Computed values

Crystal  Space group  Case  Functional  Remark  Result
gaseous Sn(OH)(dmap)  -  name: (1-dimethylamino-2-propoxo)(hydroxo)tin  PBE0-D3(BJ)//ωB97X-D3(BJ)  not checked against measurements  IE_v 8.05 eV; adiabatic ionization potential 7.68 eV
the gas-phase dissociation WSF⁻ → WF⁻ + S  -  -  ωB97M-V//ωB97X-D3(BJ)  not checked against measurements; a ground state's spin is unsure  0 K dissociation energy 6.38 eV
amorphous SiO2 with 4.1 OH per nm²  -  etch step (*O)SiF3 + CH3F(g) → *OCH3 + SiF4(g) (CH3F breaking the last Si-O back bond; once the site has reacted with 2 HF), at the Si that starts bonded to F at 1.56, F at 1.57, F at 1.57 and O at 1.60 Å, whose 1.60 Å bond breaks, 1.45 nm² cell  r2SCAN+rVV10  one patch of a glass that a learned potential made; one site of one small amorphous model; the surface is metastable, as it has a lower form  ΔE_ZPE, adsorbed reactant to TS -0.05 eV; ZPE correction to ETS (referenced to the separated reactants) -0.02 eV; ZPE(adsorbed reactant state) − ZPE(separated reactants) 0.04 eV; ZPE(separated products) − ZPE(separated reactants) 0.02 eV
the reaction CH2C* → CH2* + C* on Al/Rh-terminated RhAl(110)  -  -  harmonic transition-state theory on rev-vdW-DF2  this method missed its lab check on barriers  200 °C forward rate constant, log10(k/s⁻¹) -9.7; 300 °C forward rate constant, log10(k/s⁻¹) -5.7; 400 °C forward rate constant, log10(k/s⁻¹) -2.9; log10(k_rev/s⁻¹) at 300 °C, per site at unit coverages 6.5
gas-phase cleavage of the parent ion NbF2Cl3⁺ into the fragment ion NbF2Cl2⁺ and atomic Cl  -  -  ωB97M-V//ωB97X-D3(BJ)  not checked against measurements  0 K dissociation energy 0.59 eV
otherwise clean Si(001)-2×1  -  reaction H* + H* → H2(g) (recombinative desorption) at neighbouring atoms of two dimers in one row (Si-H and Si-H), 2.36 nm² cell  rev-vdW-DF2//r2SCAN+rVV10  not checked against measurements; a bare dimer is flat rather than buckled in some state; includes a rearrangement after desorption; the reference surface relaxed to a lower form  energy of desorption of the gaseous product -0.44 eV
Si* + MoF5* → SiF* + MoF4* on Si-terminated tetragonal MoSi2(112)  -  -  optB88-vdW//rev-vdW-DF2  this method puts whole depositions too far uphill; the surface itself rearranges  reaction energy E_rxn, non-interacting separate adsorbates -0.29 eV
NiAl  Pm-3m, no. 221  random distribution of nickel vacancies, 12% of Ni sites, equivalent to 6.1 per 100 total lattice sites  DFT (PBEsol)  -  N(EF) 0.39 states/(eV atom)
a-In–Ga–Zn–O with cation ratio In:Ga:Zn = 2:2:1  -  In atom (bonded to 5 O; 3.07 Å from the defect) at interstitial H (charge -1; as H on metal; nearest metals Ga at 1.8 Å, In at 1.9 Å, Ga at 2.8 Å, In at 3.1 Å and In at 3.3 Å)  HSE06 on r2SCAN geometries  such values missed their lab check, which had only other elements; a learned potential made the glass; usually not the lowest form at this charge  ¹¹⁵In nuclear quadrupole coupling constant (C_Q) -211 MHz
elementary step SiH3CH3* → CH3* + SiH3* on Si-terminated IrSi(011) (b < a < c setting)  -  -  rev-vdW-DF2  this method missed its lab check; it probably has a faster way to split; further bonds break past the saddle  reaction barrier measured from the adsorbed reactant 1.51 eV; ETS relative to the gas-phase reactant 1.12 eV
beta-Si3N4  P63/m  As on Si's site, charge -1  r2SCAN meta-GGA  -  3-atom average of the N net atomic charge (Bader) at 1.7 Å from the defect center -2.01 e; atoms-in-molecules (AIM) charge of one nitrogen atom 2.6 Å from the defect's center -2.21 e; 6-atom average of the Si net atomic charge (Bader) at 2.9 Å from the defect center 3.08 e; atoms-in-molecules (AIM) charge of one nitrogen atom 2.9 Å from the defect's center -2.29 e; atoms-in-molecules (AIM) charge of one silicon atom 3.6 Å from the defect's center 3.07 e; 2-atom average of the N net atomic charge (Bader) at 3.6 Å from the defect center -2.31 e
barium-doped HfO2 in the polar Pca2_1 phase, Ba on 6.25% of cation sites with compensating V_O on 3.12% of O sites  -  0 GPa, Hf30Ba2O62 quasirandom supercell, single configuration  r2SCAN+rVV10  -  effective coordination number of Ba 6.7; mean interatomic distance from Ba to its bonded neighbors 2.599 Å; effective coordination number of Hf 6.5; mean interatomic distance from Hf to its bonded neighbors 2.125 Å; effective coordination number of O 3.2; mean interatomic distance from O to its bonded neighbors 2.126 Å
a-In–Ga–Zn–O with cation ratio In:Ga:Zn = 3:2:1  -  O atom (bonded to 1 In, 1 Ga and 1 Zn; 3.26 Å from the defect) at interstitial H (charge +1; as a hydroxyl; nearest metals Ga at 2.4 Å, Zn at 2.5 Å, Ga at 3.1 Å, In at 3.2 Å and Zn at 3.7 Å)  r2SCAN meta-GGA  such values missed their lab check; a learned potential made the glass  electric quadrupole coupling constant C_Q of the O-17 nucleus 5.21 MHz; ηQ 0.28
α-Al2O3  R-3c  interstitial H next to interstitial O, charge +1, C1 symmetry, local vibrational mode: the 3rd highest of 4, a bend or wag of H across its bond to O  RPBE at r2SCAN's lattice  -  ω_harm (80-site cell, 1 k-point) 1197 cm⁻¹
a-InGaZnO4 obtained at a quenching rate of 270 K ps⁻¹  -  metal with a share of the trapped electrons at interstitial H (charge -1; with two electrons trapped on metals)  HSE06 ΔSCF on r2SCAN geometries  not checked against measurements; a learned potential made the glass; without the cell's charged background, about 0.2 eV higher per unit of positive charge; most sites may ionize in a larger cell; some sites include a lasting rearrangement of the glass; most sites are probably less stable than at charge +1  average Zn 2p binding energy shift for 7 sites occupied by Zn, with respect to the Zn average in the defect-free film -0.29 eV; min. ΔBE(Zn 2p) (7 Zn sites, vs. mean Zn BE of the defect-free film) -0.68 eV; shift in Zn 2p core-electron binding energy (ΔCEBE) from the Zn average of the film without defects, maximum of 7 zinc sites 0.36 eV
gas-phase electron-impact dissociative ionization e + GeCl3Br → GeCl3⁺ + Br + 2e  -  -  CCSD(T)//ωB97X-D3(BJ)  not checked against measurements  thermochemical threshold at 0 K 11.66 eV